Simulation summary

According to r2SCAN + spin-orbit coupling + Boltzmann transport with a constant relaxation time, tetragonal intermetallic Ca5Hg3 (I4/mcm, tetragonal) (DFT-r2SCAN optimised crystal structure) (remark: the same calculation in r2SCAN missed its lab check on Hall coefficients for a constant mean free path) has an ordinary RH at 295 K (H ∥ a, low-field limit, negative if electron-like) of -4.91 ×10⁻¹⁰ m³/C, a RH (ordinary, B → 0, B ∥ c, T = 295 K, negative if electron-like) of -8.39 ×10⁻¹⁰ m³/C and an ordinary RH at 295 K (low-field limit, directional average, negative if electron-like) of -6.07 ×10⁻¹⁰ m³/C. According to LAK + Boltzmann transport with a constant mean free path, L10 IrNb (DFT-r2SCAN optimised crystal structure) (remark: the same calculation in r2SCAN missed its lab check; the lattice has imaginary phonons at 295 K in one or more functionals) has an ordinary RH at 295 K (H ∥ a, low-field limit, negative if electron-like) of 0.925 ×10⁻¹⁰ m³/C, a RH (ordinary, B → 0, B ∥ c, T = 295 K, negative if electron-like) of 0.311 ×10⁻¹⁰ m³/C and an ordinary RH at 295 K (low-field limit, directional average, negative if electron-like) of 0.721 ×10⁻¹⁰ m³/C. According to HSE06 + Boltzmann transport with a constant relaxation time, orthorhombic tantalum rhodium silicide (TaRhSi) (Pnma, orthorhombic) (r²SCAN geometry, b < a < c setting) (remark: the same calculation in r2SCAN missed its lab check on Hall coefficients for a constant mean free path; the mean Hall coefficient's sign depends on the scattering that is assumed) has an ordinary RH at 295 K (H ∥ a, low-field limit, negative if electron-like) of -13.3 ×10⁻¹⁰ m³/C, an ordinary Hall effect (OHE) coefficient in a weak b-axis magnetic field at 295 K (negative for electrons) of 1.74 ×10⁻¹⁰ m³/C, a RH (ordinary, B → 0, B ∥ c, T = 295 K, negative if electron-like) of -32.3 ×10⁻¹⁰ m³/C and an ordinary RH at 295 K (low-field limit, directional average, negative if electron-like) of -14.6 ×10⁻¹⁰ m³/C. According to r2SCAN + spin-orbit coupling + Boltzmann transport with a constant relaxation time, tetragonal yttrium palladium oxide (YPd2O4) (I4_1/a, tetragonal) (DFT-r2SCAN optimised crystal structure) (remark: the same calculation in r2SCAN missed its lab check on Hall coefficients for a constant mean free path; the mean Hall coefficient's sign depends on the scattering that is assumed; so anisotropic that a polycrystal's value can lie far from the mean; numerically unsure, as it hardly conducts in one direction) has an ordinary RH at 295 K (H ∥ a, low-field limit, negative if electron-like) of -5.40 ×10⁻¹⁰ m³/C, a RH (ordinary, B → 0, B ∥ c, T = 295 K, negative if electron-like) of 0.777 ×10⁻¹⁰ m³/C and an ordinary RH at 295 K (low-field limit, directional average, negative if electron-like) of -3.34 ×10⁻¹⁰ m³/C. At the PBEsol + Boltzmann transport with electron-phonon scattering level, rock-salt ScS (Fm-3m) (remark: the same calculation in r2SCAN missed its lab check on Hall coefficients for a constant mean free path) shows an ordinary RH (295 K, B → 0) of -1.54 ×10⁻¹⁰ m³/C and a lattice-scattering-limited Hall mobility at 295 K of 6.1 cm2/V·s. According to r2SCAN + spin-orbit coupling + Boltzmann transport with a constant relaxation time, cubic intermetallic LiPt7 (Fm-3m, cubic) (DFT-r2SCAN optimised crystal structure) (remark: the same calculation in r2SCAN missed its lab check on Hall coefficients for a constant mean free path; the mean Hall coefficient's sign depends on the scattering that is assumed) has an ordinary RH (295 K, B → 0) of 0.133 ×10⁻¹⁰ m³/C. At the HSE06 + Boltzmann transport with a constant relaxation time level, rhombohedral strontium nickel boride (SrNi12B6) (R-3m, rhombohedral) (DFT-r2SCAN optimised crystal structure) (remark: the same calculation in r2SCAN missed its lab check on Hall coefficients for a constant mean free path) shows an ordinary RH at 295 K (H ∥ a, low-field limit, negative if electron-like) of -1.16 ×10⁻¹⁰ m³/C, a RH (ordinary, B → 0, B ∥ c, T = 295 K, negative if electron-like) of -2.38 ×10⁻¹⁰ m³/C and an ordinary RH at 295 K (low-field limit, directional average, negative if electron-like) of -1.57 ×10⁻¹⁰ m³/C. According to r2SCAN + spin-orbit coupling + Boltzmann transport with a constant mean free path, tetragonal lanthanum palladium antimonide (LaPd2Sb2) (P4/nmm, tetragonal) (DFT-r2SCAN optimised crystal structure) (remark: the same calculation in r2SCAN missed its lab check) has an ordinary RH at 295 K (H ∥ a, low-field limit, negative if electron-like) of 4.17 ×10⁻¹⁰ m³/C, a RH (ordinary, B → 0, B ∥ c, T = 295 K, negative if electron-like) of -0.800 ×10⁻¹⁰ m³/C and an ordinary RH at 295 K (low-field limit, directional average, negative if electron-like) of 2.52 ×10⁻¹⁰ m³/C. According to r2SCAN + spin-orbit coupling + Boltzmann transport with a constant relaxation time, orthorhombic titanium copper germanide (TiCuGe) (Pnma, orthorhombic) (r²SCAN geometry, b < a < c setting) (remark: the same calculation in r2SCAN missed its lab check on Hall coefficients for a constant mean free path) has an ordinary RH at 295 K (H ∥ a, low-field limit, negative if electron-like) of 0.291 ×10⁻¹⁰ m³/C, an ordinary Hall effect (OHE) coefficient in a weak b-axis magnetic field at 295 K (negative for electrons) of 5.62 ×10⁻¹⁰ m³/C, a RH (ordinary, B → 0, B ∥ c, T = 295 K, negative if electron-like) of 4.58 ×10⁻¹⁰ m³/C and an ordinary RH at 295 K (low-field limit, directional average, negative if electron-like) of 3.50 ×10⁻¹⁰ m³/C. At the RPBE + Boltzmann transport with electron-phonon scattering level, L12 NbZn3 (Pm-3m, cubic) (remark: the same calculation in r2SCAN missed its lab check on Hall coefficients for a constant mean free path; may not be converged) shows an ordinary RH (295 K, B → 0) of 0.063 ×10⁻¹⁰ m³/C and a lattice-scattering-limited Hall mobility at 295 K of 0.51 cm2/V·s. According to r2SCAN + Boltzmann transport with a constant relaxation time, orthorhombic intermetallic CaIrSn2 (Cmcm, orthorhombic) (after r2SCAN structural relaxation, unit cell with a < c < b) (remark: this method missed its lab check on Hall coefficients for a constant mean free path) has an ordinary RH at 295 K (H ∥ a, low-field limit, negative if electron-like) of 4.89 ×10⁻¹⁰ m³/C, an ordinary Hall effect (OHE) coefficient in a weak b-axis magnetic field at 295 K (negative for electrons) of 5.43 ×10⁻¹⁰ m³/C, a RH (ordinary, B → 0, B ∥ c, T = 295 K, negative if electron-like) of 3.40 ×10⁻¹⁰ m³/C and an ordinary RH at 295 K (low-field limit, directional average, negative if electron-like) of 4.57 ×10⁻¹⁰ m³/C. At the PBEsol + Boltzmann transport with a constant mean free path level, tetragonal barium palladium phosphide (BaPd2P2) (P4/mmm, tetragonal) (DFT-r2SCAN optimised crystal structure) (remark: the same calculation in r2SCAN missed its lab check; so anisotropic that a polycrystal's value can lie far from the mean) shows an ordinary RH at 295 K (H ∥ a, low-field limit, negative if electron-like) of 3.15 ×10⁻¹⁰ m³/C, a RH (ordinary, B → 0, B ∥ c, T = 295 K, negative if electron-like) of -1.76 ×10⁻¹⁰ m³/C and an ordinary RH at 295 K (low-field limit, directional average, negative if electron-like) of 1.51 ×10⁻¹⁰ m³/C. According to PBEsol + Boltzmann transport with a constant mean free path, HfRuGe (P-62m) (r2SCAN structure) (remark: the same calculation in r2SCAN missed its lab check; a component's sign depends on the scattering that is assumed; so anisotropic that a polycrystal's value can lie far from the mean) has an ordinary RH at 295 K (H ∥ a, low-field limit, negative if electron-like) of -3.01 ×10⁻¹⁰ m³/C, a RH (ordinary, B → 0, B ∥ c, T = 295 K, negative if electron-like) of -19.1 ×10⁻¹⁰ m³/C and an ordinary RH at 295 K (low-field limit, directional average, negative if electron-like) of -8.38 ×10⁻¹⁰ m³/C. According to r2SCAN + Boltzmann transport with a constant mean free path, ZrNbP (Pnma) (r2SCAN structure, axes b < a < c) (remark: this method missed its lab check; the bands' parts of the mean Hall coefficient nearly cancel, so unequal scattering could change even its sign) has an ordinary RH at 295 K (H ∥ a, low-field limit, negative if electron-like) of -3.10 ×10⁻¹⁰ m³/C, an ordinary Hall effect (OHE) coefficient in a weak b-axis magnetic field at 295 K (negative for electrons) of -2.30 ×10⁻¹⁰ m³/C, a RH (ordinary, B → 0, B ∥ c, T = 295 K, negative if electron-like) of -6.99 ×10⁻¹⁰ m³/C and an ordinary RH at 295 K (low-field limit, directional average, negative if electron-like) of -4.13 ×10⁻¹⁰ m³/C. At the LAK + Boltzmann transport with a constant mean free path level, potarite (HgPd) (P4/mmm, tetragonal) (DFT-r2SCAN optimised crystal structure) (remark: the same calculation in r2SCAN missed its lab check) shows an ordinary RH at 295 K (H ∥ a, low-field limit, negative if electron-like) of -0.682 ×10⁻¹⁰ m³/C, a RH (ordinary, B → 0, B ∥ c, T = 295 K, negative if electron-like) of 0.444 ×10⁻¹⁰ m³/C and an ordinary RH at 295 K (low-field limit, directional average, negative if electron-like) of -0.307 ×10⁻¹⁰ m³/C. According to PBEsol + Boltzmann transport with a constant relaxation time, tetragonal lanthanum platinum germanide (LaPtGe) (I4_1md, tetragonal) (DFT-r2SCAN optimised crystal structure) (remark: the same calculation in r2SCAN missed its lab check on Hall coefficients for a constant mean free path) has an ordinary RH at 295 K (H ∥ a, low-field limit, negative if electron-like) of 4.47 ×10⁻¹⁰ m³/C, a RH (ordinary, B → 0, B ∥ c, T = 295 K, negative if electron-like) of -0.367 ×10⁻¹⁰ m³/C and an ordinary RH at 295 K (low-field limit, directional average, negative if electron-like) of 2.86 ×10⁻¹⁰ m³/C. According to r2SCAN + spin-orbit coupling + Boltzmann transport with a constant mean free path, orthorhombic intermetallic Y3Os (Pnma, orthorhombic) (r2SCAN cell and atomic positions, with b > a > c) (remark: the same calculation in r2SCAN missed its lab check) has an ordinary RH at 295 K (H ∥ a, low-field limit, negative if electron-like) of -9.31 ×10⁻¹⁰ m³/C, an ordinary Hall effect (OHE) coefficient in a weak b-axis magnetic field at 295 K (negative for electrons) of -15.6 ×10⁻¹⁰ m³/C, a RH (ordinary, B → 0, B ∥ c, T = 295 K, negative if electron-like) of -2.90 ×10⁻¹⁰ m³/C and an ordinary RH at 295 K (low-field limit, directional average, negative if electron-like) of -9.28 ×10⁻¹⁰ m³/C. According to r2SCAN + Boltzmann transport with a constant mean free path, orthorhombic scandium osmium boride (Sc2Os5B4) (Pbam, orthorhombic) (r2SCAN cell and atomic positions, with b > a > c) (remark: this method missed its lab check; so anisotropic that a polycrystal's value can lie far from the mean) has an ordinary RH at 295 K (H ∥ a, low-field limit, negative if electron-like) of 10.9 ×10⁻¹⁰ m³/C, an ordinary Hall effect (OHE) coefficient in a weak b-axis magnetic field at 295 K (negative for electrons) of -32.0 ×10⁻¹⁰ m³/C, a RH (ordinary, B → 0, B ∥ c, T = 295 K, negative if electron-like) of -12.2 ×10⁻¹⁰ m³/C and an ordinary RH at 295 K (low-field limit, directional average, negative if electron-like) of -11.1 ×10⁻¹⁰ m³/C. According to r2SCAN + spin-orbit coupling + Boltzmann transport with a constant relaxation time, hexagonal yttrium gold germanide (YAuGe) (P6_3mc, hexagonal) (DFT-r2SCAN optimised crystal structure) (remark: the same calculation in r2SCAN missed its lab check on Hall coefficients for a constant mean free path; the mean Hall coefficient's sign depends on the scattering that is assumed; so anisotropic that a polycrystal's value can lie far from the mean) has an ordinary RH at 295 K (H ∥ a, low-field limit, negative if electron-like) of 171 ×10⁻¹⁰ m³/C, a RH (ordinary, B → 0, B ∥ c, T = 295 K, negative if electron-like) of 219 ×10⁻¹⁰ m³/C and an ordinary RH at 295 K (low-field limit, directional average, negative if electron-like) of 187 ×10⁻¹⁰ m³/C. At the r2SCAN + Boltzmann transport with a constant relaxation time level, Lu3Ru (Pnma) (r2SCAN structure, axes c < a < b) (remark: this method missed its lab check on Hall coefficients for a constant mean free path) shows an ordinary RH at 295 K (H ∥ a, low-field limit, negative if electron-like) of -3.95 ×10⁻¹⁰ m³/C, an ordinary Hall effect (OHE) coefficient in a weak b-axis magnetic field at 295 K (negative for electrons) of -12.8 ×10⁻¹⁰ m³/C, a RH (ordinary, B → 0, B ∥ c, T = 295 K, negative if electron-like) of -2.42 ×10⁻¹⁰ m³/C and an ordinary RH at 295 K (low-field limit, directional average, negative if electron-like) of -6.37 ×10⁻¹⁰ m³/C. At the r2SCAN + Boltzmann transport with a constant mean free path level, ZrMoP (P-62m) (r2SCAN structure) (remark: this method missed its lab check; the mean Hall coefficient's sign depends on the scattering that is assumed; the bands' parts of the mean Hall coefficient nearly cancel, so unequal scattering could change even its sign; so anisotropic that a polycrystal's value can lie far from the mean) shows an ordinary RH at 295 K (H ∥ a, low-field limit, negative if electron-like) of 5.12 ×10⁻¹⁰ m³/C, a RH (ordinary, B → 0, B ∥ c, T = 295 K, negative if electron-like) of -4.72 ×10⁻¹⁰ m³/C and an ordinary RH at 295 K (low-field limit, directional average, negative if electron-like) of 1.84 ×10⁻¹⁰ m³/C. At the LAK + Boltzmann transport with a constant relaxation time level, LaAuGe (P63mc) (r2SCAN structure) (remark: the same calculation in r2SCAN missed its lab check on Hall coefficients for a constant mean free path; the mean Hall coefficient's sign depends on the scattering that is assumed; so anisotropic that a polycrystal's value can lie far from the mean) shows an ordinary RH at 295 K (H ∥ a, low-field limit, negative if electron-like) of 99.3 ×10⁻¹⁰ m³/C, a RH (ordinary, B → 0, B ∥ c, T = 295 K, negative if electron-like) of 125 ×10⁻¹⁰ m³/C and an ordinary RH at 295 K (low-field limit, directional average, negative if electron-like) of 108 ×10⁻¹⁰ m³/C. According to LAK + Boltzmann transport with a constant mean free path, tetragonal yttrium ruthenium germanide (YRu2Ge2) (I4/mmm, tetragonal) (DFT-r2SCAN optimised crystal structure) (remark: the same calculation in r2SCAN missed its lab check) has an ordinary RH at 295 K (H ∥ a, low-field limit, negative if electron-like) of 2.37 ×10⁻¹⁰ m³/C, a RH (ordinary, B → 0, B ∥ c, T = 295 K, negative if electron-like) of 0.684 ×10⁻¹⁰ m³/C and an ordinary RH at 295 K (low-field limit, directional average, negative if electron-like) of 1.81 ×10⁻¹⁰ m³/C. At the HSE06 + Boltzmann transport with a constant mean free path level, LaB2C2 (P4/mbm) (r2SCAN structure) (remark: the same calculation in r2SCAN missed its lab check) shows an ordinary RH at 295 K (H ∥ a, low-field limit, negative if electron-like) of -2.86 ×10⁻¹⁰ m³/C, a RH (ordinary, B → 0, B ∥ c, T = 295 K, negative if electron-like) of -3.08 ×10⁻¹⁰ m³/C and an ordinary RH at 295 K (low-field limit, directional average, negative if electron-like) of -2.93 ×10⁻¹⁰ m³/C.